bare (1̄11) surface of monoclinic HfO₂, surface Hf atom (bonded to 6 O, and to S of the adsorbate; 1.4 Å below the adsorbate-free surface's top heavy atom) beside intact adsorbed thiophene, coverage 0.76 per nm²; r²SCAN+rVV10; length of the shortest hafnium–oxygen bond 2.05 Å; longest Hf–O bond 2.15 Å; substrate–adsorbate bond distance d(Hf–S) 3.07 Å